DFT results

[MACE-MPA-0 (machine-learned potential)] orthorhombic LiGaTaS₄ [Imma, no. 74]: G_VRH = 20.54 GPa, Young's modulus (Voigt–Reuss–Hill average) = 54.34 GPa, frequency of the highest optical mode at Γ in the computed cell = 358.7 cm⁻¹
[LDA] CrB4 [Immm], (110) surface, 9.6 Å film (remark: doubtful): average nearest-neighbor distance ⟨d_NN⟩ = 1.761 Å, slab thickness between the outermost nuclei = 7.930 Å, minimum atomic pair distance r_min = 1.628 Å
[LDA] monoclinic HfSSe [C2/m, no. 12] (remark: doubtful: the gap is so narrow that the bands may be inverted): reciprocal of the direction-averaged inverse hole effective mass = 0.248 m0
[r2SCAN] rhombohedral ordered Sc₀.₅In₀.₅N(112̄0) [R3̄m, no. 166], slab thickness = 8.2 Å: E_surf = 2.38 J/m^2
[rigid-ion Morse (force field)] SnTiO4 [Pmn21]: atomic volume = 11.2 Å^3/atom
[MACE-MPA-0 (machine-learned potential)] trigonal Pt₂Si₃C₃Sn₂ [P3m1, no. 156], point defect B_C (next to 1 Si), 1 in every 12 substituted: energy of substitution = 0.52 eV
[PBEsol] trigonal ordered SnSe₀.₅S₁.₅ [P3̄m1, no. 164] (remark: doubtful: it includes the strain energy of another functional's geometry): enthalpy of formation = -0.43 eV atom⁻¹
[PBE] rock salt TiC(0 0 1) [Fm3̄m, no. 225], slab thickness = 13.0 Å: E_surf = 1.62 J/m^2; vs experimental value: TiC (Fm-3m): mean surface energy 1.19 J/m² (polycrystal)